{"formula": "GaN", "case": "point defect H_i, charge 0, spin 1/2, about C3v symmetry, nucleus: Ga with 4 N at 1.95 Å, 3.97 Å from the atom with the most spin, mean of 3 alike", "xc": "PBEsol on HSE06 geometries", "remark": "this charge is never the stable one", "⁶⁹Ga quadrupolar coupling constant C_Q [MHz]": 1.64, "spin density integrated over the atom's Voronoi cell [electrons]": 0.003}